formula & space group & method & remark & mean electron mass [m_e] \\
\hline
Al2NP & #26 & PBEsol & - & 0.24 \\
NaScTe2 & #113 & r2SCAN & - & 0.69 \\
Ca4Ba2Se5S & #5 & PBEsol+D3(BJ) & doubtful & 0.39 \\
Cd2Ca2AsS2Cl & #44 & PBEsol & - & 0.16 \\